DFT results

compound  case  method  remark  O 1s binding energy (referenced to the vacuum level of the adsorbate-free surface, calibrated to one measured line) [eV]  oxygen 1s core-electron binding energy shift (ΔCEBE) from the same level in the substrate [eV]  relaxation contribution to the O 1s chemical shift with respect to the substrate peak [eV]
pristine (001) facet of m-HfO$_2$  surface O atom (bonded to 2 Hf, and to Mo of the adsorbate; 0.5 Å above the adsorbate-free surface's top heavy atom) beside reacted MoF6 (split into F4Mo (on Hf and O) and 2 × F (on Hf)), coverage 0.95 per nm²  r2SCAN ΔSCF on r2SCAN+rVV10 geometries  its lab check passed, but had no case like this; the surface is metastable, as it has a lower form; other products may be lower; less sure, as electrons probably drifted into a level that the hole pulls down  537.91  1.86  -0.10